## AlH(CH₃) adsorbed at Al/Ni-terminated NiAl(110) with 2.4 nm⁻² of pre-adsorbed dmap, 1.64 nm² cell, dmap: 1-dimethylamino-2-propoxide
rev-vdW-DF2 results
remark: the layer has a lower arrangement that the search missed
shortest adsorbate-to-substrate Al–Ni bond distance: 2.45 Å
shortest adsorbate-surface Al-Al bond length: 2.81 Å
shortest adsorbate-to-substrate H–Ni bond distance: 1.55 Å
Al-C bond length of the adsorbed species: 1.98 Å
C-H bond length of the adsorbed species: 1.10 Å
Al-H bond length of the adsorbed species: 1.93 Å